* bare Rh(111) surface, band of the antisymmetric B-F stretch of F bonded to B (one mode per cell) at the reacting site before the step F* + BF2* → BF3 (earlier: BF3 dissociates at its bond to F), 1.0 nm² cell: r²SCAN+rVV10 (remark: not checked against measurements) IR intensity per cell from the dynamic dipole normal to the surface 13 km/mol
* α-cristobalite SiO2(101) with 4.9 single silanols per nm², band of the symmetric Hf-O stretch of O bonded to C and Hf (mixed with the O-C stretch of CH3 bonded to O; one mode per cell) at the reacting site after the step O-Hf(OMe)3* + H2S → O-Hf(OMe)2(SH)* + MeOH (earlier: Hf(OMe)4 monomer binds at O-H and loses OMe as MeOH), 1.6 nm² cell: DFT (PBEsol) (remark: not checked against measurements; the product may have lower forms; less sure, as it couples to atoms that were held; rough, from few k-points) in-plane IR intensity per cell (x + y) 14 km/mol
* Ge(100)-(2×1) with 0.5 ML OH and 0.5 ML H (one of each on every dimer, OH all on one side of the row), band of the Hf-Cl stretch of Cl bonded to Hf (the lower in wavenumber of 2 such; one mode per cell) at the reacting site after the step O-H* + HfCl4 → O-HfCl3* + HCl, 1.3 nm² cell: r²SCAN+rVV10 (remark: not checked against measurements; the product may have lower forms) IR intensity per cell from the dynamic dipole normal to the surface 0.8 km/mol
* β-Si$_3$N$_4$(0001) with 6.0 NH$_2$/nm² and 6.0 NH/nm², band of the C-C stretch of CH bonded to two C and Ru (mixed with the bend of CH bonded to two C and Ru; the higher in wavenumber of 2 such; 2 modes per cell) at the reacting site after the step N-H* + RuCp2 → N-Ru(C5H5)* + CpH, 1.5 nm² cell: HSE06-D3(BJ) (remark: not checked against measurements; the product may have lower forms) IR intensity per cell from the dynamic dipole normal to the surface 1.1 km/mol
* clean Si(001)-(2×1) surface, band of the rock of GeH2 bonded to Ge (mixed with the wag of H bonded to Ge and Si; rock of GeH2 bonded to two Ge; one mode per cell) at the reacting site after the step Ge2H6(g) → Ge2H5* + H* (at the two atoms of one dimer (bare Si and bare Ge)), 2.4 nm² cell: DFT (PBEsol) (remark: not checked against measurements; the product may have lower forms) IR intensity per cell from the dynamic dipole normal to the surface 0.4 km/mol
* bare Ru(0001) surface, band of the symmetric Ru-Mo stretch of Mo bonded to three Cl and four Ru (mixed with the motion of the slab's own bonds; Mo-Cl stretch of Cl bonded to Mo and Ru; one mode per cell) at the reacting site after the step MoCl4* → MoCl3* + Cl* (earlier: MoCl5 dissociates at its bond to Cl), 1.0 nm² cell: DFT (PBEsol) (remark: not checked against measurements; the product may have lower forms) IR intensity per cell from the dynamic dipole normal to the surface 0.0 km/mol
* a-InGaZnO$_4$ terminated by OH at an areal density of 6.9 nm⁻², band of the Ga-O stretch of O bonded to Ga and Si (one mode per cell) at the reacting site after the step O-SiH2(NHtBu)* + H2O → O-SiH2(OH)* + tBuNH2 (earlier: SiH2(NHtBu)2 binds at O-H and loses NHtBu as tBuNH2), 1.2 nm² cell: DFT (PBEsol) (remark: not checked against measurements; one small patch, and a learned potential made the glass; the product may have lower forms; rough, from few k-points) in-plane IR intensity per cell (x + y) 57 km/mol
* Ir(111), with a quarter layer of O in fcc hollows (2×2), band of the bend of CH bonded to two C and Ir (mixed with the C-C stretch of CH bonded to two C and Ir; the 3rd highest in wavenumber of 6 such; 2 modes per cell) at the reacting site after the step RuCp2 → Ru(C5H5)* + C5H5*, 1.0 nm² cell: rev-vdW-DF2 (remark: not checked against measurements; the product may have lower forms) IR intensity per cell from the dynamic dipole normal to the surface 0.0 km/mol
* bare Mo(110) surface, band of the symmetric C-H stretch of CH3 bonded to C (2 modes per cell) at the reacting site after the step Ru(dmbd)(CO)3 → Ru(dmbd)(CO)2* + CO* (dmbd = 2,3-dimethylbutadiene), 1.1 nm² cell: DFT (PBEsol) (remark: not checked against measurements; the product may have lower forms) IR intensity per cell from the dynamic dipole normal to the surface 6.5 km/mol
* hydroxylated monoclinic HfO2(-111), with 2.3 terminal OH and 2.3 bridging OH per nm², band of the bend of CH bonded to two C and Hf (mixed with the bend of OH bonded to two Hf; the 6th highest in wavenumber of 6 such; 7 modes per cell) at the reacting site after the step O-H* + HfCp2Cl2 → O-Hf(C5H5)2Cl* + HCl, 1.3 nm² cell: DFT (PBEsol) (remark: not checked against measurements; the product may have lower forms) IR intensity per cell from the dynamic dipole normal to the surface 92 km/mol
* hydroxylated α-Al$_2$O$_3$(0001) (15.3 bridging OH/nm²), band of the bend of OH bonded to two Al and Ti (mixed with the bend of OH bonded to two Al; the 4th highest in wavenumber of 4 such; one mode per cell) at the reacting site after the step O-SiMe3* + TiCl4 → O-TiCl3* + SiMe3Cl (earlier: SiMe3(NMe2) binds at O-H and loses NMe2 as HNMe2), 1.4 nm² cell: r²SCAN+rVV10 (remark: not checked against measurements; the product may have lower forms) IR intensity per cell from the dynamic dipole normal to the surface 0.2 km/mol
* bare W(110) surface, band of the antisymmetric Ru-C stretch of CH2 bonded to C and Ru (mixed with the skeletal bend at C bonded to three C and Ru; torsion of CH3 bonded to C; 2 modes per cell) at the reacting site after the step Ru(dmbd)(CO)3 → Ru(dmbd)(CO)2* + CO* (dmbd = 2,3-dimethylbutadiene), 1.1 nm² cell: rev-vdW-DF2 (remark: not checked against measurements; the product may have lower forms) IR intensity per cell from the dynamic dipole normal to the surface 0.2 km/mol
* bare Pt(111) surface, band of the Mo-Cl stretch of Cl bonded to Mo (one mode per cell) at the reacting site after the step MoO2Cl2 → MoO2Cl* + Cl*, 1.1 nm² cell: r²SCAN+rVV10 (remark: not checked against measurements; the product may have lower forms) IR intensity per cell from the dynamic dipole normal to the surface 22 km/mol